* tungsten carbide (WC) [P6̄m2], free-standing (112̄0) nanofilm (thickness 0.73 nm), 5-atomic-layer film with current flowing along [0001] at 300 K: r2SCAN (remark: not checked against measurements; magnetic here, unlike the bulk, perhaps spuriously; functionals differ widely on its moments) ballistic conductance normalised to width 5.07 G₀/nm, Sharvin conductance per unit area 0.538 ×10¹⁵ S/m², ratio of ballistic conductance per cross-sectional area to that of the bulk 2.43, electrical conductivity normalized to the bulk value for the same constant relaxation time 2.20, G↑/(G↑ + G↓) in the ballistic limit (↑ = majority spin) 70 %
* Cu [Fm3̄m], free-standing (100) nanofilm (thickness 1.07 nm), 6 atomic layers thick, top surface covered by an ordered oxygen overlayer at 7.8 atoms nm⁻², T = 300 K, current ∥ [011]: PBEsol on rescaled r²SCAN geometries (remark: not checked against measurements) ballistic conductance normalised to width 12.5 G₀/nm, Sharvin conductance per unit area 0.904 ×10¹⁵ S/m², ratio of ballistic conductance per cross-sectional area to that of the bulk 0.764, electrical conductivity normalized to the bulk value for the same constant relaxation time 0.599, ballistic conductance ratio G/G_clean (same crystallographic direction) 0.791
* Nb [Im3̄m], free-standing (100) nanofilm (thickness 2.99 nm), 18-atomic-layer film with current flowing along [001] at 300 K: PBEsol on rescaled r²SCAN geometries (remark: not checked against measurements) conductance per unit width in the ballistic limit (Fermi energy shifted by -0.2 eV) 64.9 G₀/nm, conductance per unit width in the ballistic limit (Fermi energy shifted by -0.1 eV) 59.7 G₀/nm, conductance per unit width in the ballistic limit (Fermi energy shifted by +0.1 eV) 50.3 G₀/nm, conductance per unit width in the ballistic limit (Fermi energy shifted by +0.2 eV) 43.2 G₀/nm
* Au [Fm3̄m], free-standing (111) nanofilm (thickness 1.43 nm), 6-atomic-layer film with current flowing along [101̄] at 300 K: r2SCAN (remark: not checked against measurements) ballistic conductance normalised to width 16.9 G₀/nm, Sharvin conductance per unit area 0.916 ×10¹⁵ S/m², ratio of ballistic conductance per cross-sectional area to that of the bulk 1.02, electrical conductivity normalized to the bulk value for the same constant relaxation time 0.983
* IrAl intermetallic [Pm3̄m], free-standing (110) nanofilm (thickness 0.64 nm), 3 atomic layers thick, top surface covered by an ordered oxygen overlayer at 7.9 atoms nm⁻², T = 300 K, current ∥ [001]: r2SCAN (remark: not checked against measurements) conductance per unit width in the ballistic limit (Fermi energy shifted by -0.2 eV) 6.62 G₀/nm, conductance per unit width in the ballistic limit (Fermi energy shifted by -0.1 eV) 7.17 G₀/nm, conductance per unit width in the ballistic limit (Fermi energy shifted by +0.1 eV) 7.30 G₀/nm, conductance per unit width in the ballistic limit (Fermi energy shifted by +0.2 eV) 7.28 G₀/nm
* Ta [Im-3m], free-standing 0.7 nm thick (110) film, 3 atomic layers, 300 K, current along [001]: PBEsol + non-self-consistent spin-orbit coupling on rescaled r²SCAN geometries (remark: not checked against measurements) conductance per unit width in the ballistic limit (Fermi energy shifted by -0.2 eV) 15.7 G₀/nm, conductance per unit width in the ballistic limit (Fermi energy shifted by -0.1 eV) 15.8 G₀/nm, conductance per unit width in the ballistic limit (Fermi energy shifted by +0.1 eV) 15.7 G₀/nm, conductance per unit width in the ballistic limit (Fermi energy shifted by +0.2 eV) 14.6 G₀/nm
* Mo [Im-3m], free-standing 0.45 nm thick (110) film, 2 atomic layers, 300 K, current along [001]: PBEsol on rescaled r²SCAN geometries (remark: not checked against measurements) ballistic conductance normalised to width 11.4 G₀/nm, Sharvin conductance per unit area 1.99 ×10¹⁵ S/m², ratio of ballistic conductance per cross-sectional area to that of the bulk 1.52, electrical conductivity normalized to the bulk value for the same constant relaxation time 1.19
* cobalt silicide (CoSi₂) [Fm3̄m], free-standing (110) nanofilm (thickness 1.13 nm), 6 atomic layers thick, top surface covered by an ordered oxygen overlayer at 5 atoms nm⁻², T = 300 K, current ∥ [001]: RPBE on rescaled r²SCAN geometries (remark: not checked against measurements) conductance per unit width in the ballistic limit (Fermi energy shifted by -0.2 eV) 7.31 G₀/nm, conductance per unit width in the ballistic limit (Fermi energy shifted by -0.1 eV) 6.86 G₀/nm, conductance per unit width in the ballistic limit (Fermi energy shifted by +0.1 eV) 6.55 G₀/nm, conductance per unit width in the ballistic limit (Fermi energy shifted by +0.2 eV) 6.04 G₀/nm
* CuAl2 [I4/mcm], free-standing 3.96 nm thick (110) film, 37 atomic layers, both faces Al-terminated and cut 1.35 Å above the next Al layer, 300 K, current along [001]: r2SCAN (remark: not checked against measurements) ballistic conductance normalised to width 42.2 G₀/nm, Sharvin conductance per unit area 0.827 ×10¹⁵ S/m², ratio of ballistic conductance per cross-sectional area to that of the bulk 0.742, electrical conductivity normalized to the bulk value for the same constant relaxation time 0.628
* RuAl [Pm-3m], free-standing 0.43 nm thick (111) film, 5 atomic layers, both faces Al-terminated, 300 K, current along [1-21]: PBEsol + non-self-consistent spin-orbit coupling on rescaled r²SCAN geometries (remark: not checked against measurements; functionals differ widely on its moments) ballistic conductance normalised to width 3.92 G₀/nm, Sharvin conductance per unit area 0.707 ×10¹⁵ S/m², ratio of ballistic conductance per cross-sectional area to that of the bulk 0.527, electrical conductivity normalized to the bulk value for the same constant relaxation time 0.329
* cobalt silicide (CoSi) [P2₁3], free-standing (100) nanofilm (thickness 2.41 nm), 44 atomic layers, both surfaces Co/Si-terminated and cut 0.87 Å above the next Co/Si plane, T = 300 K, transport along the higher-conductivity in-plane <100> direction: PBEsol + non-self-consistent spin-orbit coupling on rescaled r²SCAN geometries (remark: not checked against measurements; functionals differ widely on its moments) ballistic conductance normalised to width 6.27 G₀/nm, Sharvin conductance per unit area 0.202 ×10¹⁵ S/m², ratio of ballistic conductance per cross-sectional area to that of the bulk 2.71, electrical conductivity normalized to the bulk value for the same constant relaxation time 2.27
* Al [Fm3̄m], free-standing (111) nanofilm (thickness 0.69 nm), 3 atomic layers thick, top surface covered by an ordered hydrogen overlayer at 7.3 atoms nm⁻², T = 300 K, current ∥ [12̄1]: r2SCAN (remark: not checked against measurements; the adsorbed layer is unstable against desorbing as molecules) conductance per unit width in the ballistic limit (Fermi energy shifted by -0.2 eV) 7.59 G₀/nm, conductance per unit width in the ballistic limit (Fermi energy shifted by -0.1 eV) 8.30 G₀/nm, conductance per unit width in the ballistic limit (Fermi energy shifted by +0.1 eV) 7.51 G₀/nm, conductance per unit width in the ballistic limit (Fermi energy shifted by +0.2 eV) 8.04 G₀/nm